Calculated properties

At the r2SCAN level, a Ga atom (bonded to 4 O; 3.89 Å from the defect) at an O vacancy (charge 0; the missing O was bonded to 3 In; nearest metals In at 1.9 Å, In at 2.0 Å, In at 2.1 Å, Zn at 2.9 Å and Ga at 3.4 Å) in non-crystalline InGaZnO$_{4}$ formed by cooling at 3 kelvin per picosecond (remark: such values missed their lab check; a learned potential made the glass) shows a ⁷¹Ga NMR quadrupolar coupling parameter C_Q of 22.2 MHz and an EFG asymmetry parameter η of 0.15.